We ran optB86b-vdW on a 5-layer stack of H-MoTe2 in AbA BcB CaC BcB AbA stacking (sites lettered from the bottom, anions in capitals) (remark: not checked against measurements) and found that its mean electrostatic potential at layer 2's atoms minus layer 1's (from the bottom) is -46.8 mV, its mean electrostatic potential at layer 3's atoms minus layer 2's (from the bottom) is -52.8 mV, its mean electrostatic potential at layer 4's atoms minus layer 3's (from the bottom) is 52.8 mV and its mean electrostatic potential at layer 5's atoms minus layer 4's (from the bottom) is 46.8 mV.